{"formula": "RbPbI₃", "sg": "Cmcm", "xc": "PET-MAD-S 1.6 (machine-learned potential)", "bulk modulus B_0 [GPa]": 16}
{"formula": "GeSiN2O", "sg": "Cm", "xc": "HSE06@PBE", "computed E_g^dir [eV]": 4.926}
{"formula": "Co₆CrO₈", "sg": "P1̄", "xc": "PBE+U", "max. atomic spin moment m_s [μB]": 2.880}
{"formula": "NbCo₃", "sg": "Pm3̄m", "case": "in the unit cell of NbRu₃", "xc": "LDA", "density of states within about 0.2 eV of the Fermi energy [states/eV per atom]": 1.111, "Fermi-surface average of v_F [10⁵ m/s]": 2.005, "near-E_F spin polarization [%]": -83.02, "max. atomic spin moment m_s [μB]": 0.781}
{"formula": "PtPd₃Si₄", "sg": "Pm", "case": "biaxial ε_∥ = +2.4%, (010) plane", "xc": "GGA-PBE", "cell volume per atom [Å³/atom]": 15.3}
{"formula": "NaCl", "sg": "P6₃/mmc", "case": "starting prototype: wurtzite", "xc": "PBE+D2", "energy difference ΔE vs. the rock salt (B1) structure [meV atom⁻¹]": 88.93}
{"formula": "VCoSi", "sg": "F4̄3m", "case": "biaxial ε_∥ = +2%, (001) plane", "xc": "r²SCAN", "remark": "without LO-TO splitting", "maximum zone-center phonon frequency (no LO-TO splitting) [cm⁻¹]": 375}
{"formula": "ScLu₂AlO₆", "sg": "R3", "xc": "HSE", "computed E_g^dir [eV]": 6.466}
{"formula": "Ge₅Si₃", "sg": "P3m1", "case": "0.5 GPa", "xc": "GFN1-xTB (tight binding)", "cell volume per atom [Å³/atom]": 23.3}
{"formula": "NbTa₂", "sg": "P3̄m1", "xc": "revPBE", "enthalpy of formation [eV per atom]": 0.27}
{"formula": "TiWO₅", "sg": "I4mm", "xc": "GGA-PBE", "enthalpy of formation [eV per atom]": -2.41}
{"formula": "ZrCo₂H₄", "sg": "I4₁/a", "xc": "GGA-PBE", "magnetic moment [μ_B/atom]": 0.34}